DFT results

We ran rev-vdW-DF2 on a substitutional nitrogen dopant (site 1 of 2) in graphite (C) (P6₃/mmc, No. 194) (1 in 36) (remark: doubtful) and found that its net spin magnetisation per cell is 0.235 μB and its maximum local spin moment is 0.031 μB. When a sulfur-for-bromine substitution in alpha-TiNBr (12.5% S) is calculated with DFT (LDA) (remark: doubtful: the moment doesn't fit the electron count, so bands are partly filled on this k-mesh), the net spin magnetisation per cell is 0.555 μB and the maximum local spin moment is 0.336 μB. We ran DFT (PBE) on a neutral hydrogen-site vacancy in tetragonal CsHF₂ (I4/mcm, No. 140) (32-atom cell) and found that its net spin magnetisation per cell is 1 μB and its maximum local spin moment is 0.374 μB. When a neutral O interstitial in thortveitite-type Mg2As2O7 (C2/m) (33-atom cell) is calculated with DFT (r2SCAN), the net spin magnetisation per cell is 2 μB. When neutral antimony on the selenium site in a sheet of Sb₂SeTe₂ (35-atom cell) is calculated with DFT (PBEsol) (remark: doubtful: the moment doesn't fit the electron count, so bands are partly filled on this k-mesh), the net spin magnetisation per cell is 0.811 μB and the maximum local spin moment is 0.042 μB. When a neutral P vacancy (site 2 of 3) in Al6P5As (Pmm2) (24-atom cell) is calculated with DFT (r2SCAN) (remark: doubtful: the moment doesn't fit the electron count, so bands are partly filled on this k-mesh), the net spin magnetisation per cell is 0.889 μB and the maximum local spin moment is 0.077 μB. When a lead-for-aluminum substitution in rhombohedral ScAlO₃ (R3c, No. 161) (25% Pb) is calculated with hybrid DFT (HSE06), the net spin magnetisation per cell is 1 μB and the maximum local spin moment is 0.281 μB. When a carbon-for-phosphorus substitution (next to 3 Al and 1 In) in rhombohedral In₄AlP₃As₂ (R3m, No. 160) (16.7% C) is calculated with r²SCAN+D3(BJ) (remark: doubtful), the net spin magnetisation per cell is 0.280 μB and the maximum local spin moment is 0.207 μB. We ran DFT (LDA) on Ag substituting for Mg (site 2 of 2) in Mg2HgZn2Te5 (Cm) (1 in 6) (remark: doubtful) and found that its net spin magnetisation per cell is 0.036 μB and its maximum local spin moment is 0.003 μB. We ran PBE+D3(BJ) on the neutral chlorine self-interstitial in trigonal Zn₂NCl (P3m1, No. 156) (under +2% of biaxial strain in the (0001) plane (on the ordered crystal's own axes), 36-atom cell) and found that its net spin magnetisation per cell is 1 μB. We ran DFT (r2SCAN) on a neutral silicon-site vacancy (site 2 of 2) in orthorhombic TiSi₃C₄ (Pmm2, No. 25) (32-atom cell) and found that its net spin magnetisation per cell is 2 μB and its maximum local spin moment is 0.248 μB. When a neutral silicon-site vacancy (site 7 of 15) in monoclinic ordered Ge₀.₀₆₂₅Si₀.₉₃₇₅ (Cm, No. 8) (48-atom cell) is calculated with DFT (r2SCAN) (remark: doubtful: the moment doesn't fit the electron count, so bands are partly filled on this k-mesh), the net spin magnetisation per cell is 1 μB and the maximum local spin moment is 0.215 μB. When Si substituting for P in wurtzite AlP (P63mc) (1 in 18) is calculated with DFT (PBE) (remark: doubtful), the net spin magnetisation per cell is 0.500 μB and the maximum local spin moment is 0.209 μB. When Se substituting for Cl in Cs2ReCl6 (Fm-3m) (1 in 24) is calculated with DFT (PBEsol), the net spin magnetisation per cell is 11 μB and the maximum local spin moment is 2.283 μB. When Al substituting for Ge (site 2 of 2) in Ge3N4 (P31c) (1 in 12) is calculated with DFT (PBEsol) (remark: doubtful: the moment doesn't fit the electron count, so bands are partly filled on this k-mesh), the net spin magnetisation per cell is 0.500 μB and the maximum local spin moment is 0.141 μB. When a neutral Al vacancy (site 1 of 2) in In3Al2P5 (Cm) (30-atom cell) is calculated with DFT (PBE) (remark: doubtful: the moment doesn't fit the electron count, so bands are partly filled on this k-mesh), the net spin magnetisation per cell is 1.569 μB and the maximum local spin moment is 0.215 μB. When a neutral fluorine-site vacancy in rhombohedral AgHF₂ (R3̄m, No. 166) (52-atom cell) is calculated with DFT (PBE), the net spin magnetisation per cell is 1 μB and the maximum local spin moment is 0.066 μB. We ran DFT (PBEsol) on a gallium-for-germanium substitution (4-fold site) in cubic ordered Ge₂.₅Si₀.₅N₄ (F4̄3m, No. 216) (1 in 10) and found that its net spin magnetisation per cell is 0.929 μB and its maximum local spin moment is 0.086 μB. We ran DFT (PBE) on Sn substituting for Bi in ScBi2AlO6 (R-3) (1 in 8) and found that its net spin magnetisation per cell is 1 μB and its maximum local spin moment is 0.486 μB. When a neutral germanium-site vacancy in α-quartz GeO₂ (P3₂21, No. 154) (27-atom cell) is calculated with DFT (LDA) (remark: doubtful), the net spin magnetisation per cell is 4 μB. When the neutral chlorine self-interstitial in vacancy-ordered double perovskite Rb₂TeCl₆ (36-atom cell) is calculated with DFT (PBE), the net spin magnetisation per cell is 1 μB and the maximum local spin moment is 0.226 μB. We ran DFT (PBEsol) on a neutral tungsten-site vacancy in tetragonal ordered W₀.₅Mo₀.₅O₃ (P4mm, No. 99) (32-atom cell) and found that its net spin magnetisation per cell is 4.001 μB and its maximum local spin moment is 1.191 μB. We ran DFT (PBEsol) on the neutral oxygen self-interstitial in orthorhombic ordered Zr₀.₅Ti₀.₅O₂ (Pmma, No. 51) (48-atom cell) and found that its net spin magnetisation per cell is 2 μB and its maximum local spin moment is 1.067 μB. When a neutral Te vacancy (site 4 of 4) in Mo2SSeTe2 (Cm) (24-atom cell) is calculated with DFT (r2SCAN) (remark: doubtful), the net spin magnetisation per cell is 0.125 μB and the maximum local spin moment is 0.486 μB. When a titanium-for-vanadium substitution in cubic VNiSi (F4̄3m, No. 216) (1 in 8) is calculated with DFT (PBE), the net spin magnetisation per cell is 6.317 μB and the maximum local spin moment is 1.171 μB. We ran DFT (PBEsol) on a cadmium-for-gallium substitution in rhombohedral ordered Al₁.₅Ga₀.₅O₃ (R3, No. 146) (1 in 4) and found that its net spin magnetisation per cell is 1 μB and its maximum local spin moment is 0.107 μB. When a neutral Sn vacancy (8-fold site) in Sn2GeSiO8 (I-4) (24-atom cell) is calculated with SCAN, the net spin magnetisation per cell is 4 μB and the maximum local spin moment is 0.533 μB. We ran DFT (PBEsol) on a neutral yttrium-site vacancy (site 2 of 2) in trigonal Y₂Sc₃AlN₆ (P3m1, No. 156) (36-atom cell) (remark: doubtful: the moment doesn't fit the electron count, so bands are partly filled on this k-mesh) and found that its net spin magnetisation per cell is 1.8 μB and its maximum local spin moment is 0.240 μB. When a nitrogen-for-oxygen substitution (site 1 of 4) in trigonal ordered Mg₀.₂₅Zn₀.₇₅O (P3m1, No. 156) (1 in 16) is calculated with DFT (LDA) (remark: doubtful: the moment doesn't fit the electron count, so bands are partly filled on this k-mesh), the net spin magnetisation per cell is 0.755 μB and the maximum local spin moment is 0.418 μB. When a fluorine-for-oxygen substitution (site 3 of 3) in orthorhombic CrO₃ (Ama2, No. 40) (1 in 24) is calculated with rVV10, the net spin magnetisation per cell is 1 μB and the maximum local spin moment is 0.287 μB. We ran DFT (LDA) on an aluminum-for-tin substitution in inverse spinel Mg₂SnO₄ (Imma, No. 74) (1 in 4) and found that its net spin magnetisation per cell is 1 μB and its maximum local spin moment is 0.225 μB. When the neutral bromine self-interstitial in orthorhombic CsAlBr₄ (Pnma, No. 62) (24-atom cell) is calculated with r²SCAN+D3(BJ), the net spin magnetisation per cell is 1 μB and the maximum local spin moment is 0.468 μB.